Simulation summary

Crystal	Symmetry	System	Theory	Relative volume change at 21% shear strain [%]	Relative volume change at 24.5% shear strain [%]	Relative volume change at 26.2% shear strain [%]	Relative volume change at 28% shear strain [%]
AlN	P63mc	periodically ordered alloy containing 1 Cd_Al per 8 Al lattice sites, wurtzite structure, neutral Al7CdN8 cell of symmetry P3m1, in shear on (10-10) along [-12-10], other stresses relaxed	r2SCAN	-1.8	-2.7	-3.3	-4.0